We ran r²SCAN+rVV10 with HSE06 band edges on the Pnma molybdenum trioxide (100)/Fm-3m potassium hydride (110) heterojunction and found that its valence band offset (MoO3 relative to KH) is -2.68 eV and its conduction band offset (MoO3 relative to KH) is -3.98 eV.
When the Fm-3m cesium fluoride (100)/F-43m zinc telluride (100) heterojunction is calculated with r²SCAN+rVV10 with HSE06 band edges, the valence band offset (CsF relative to ZnTe) is -4.12 eV and the conduction band offset (CsF relative to ZnTe) is 1.19 eV.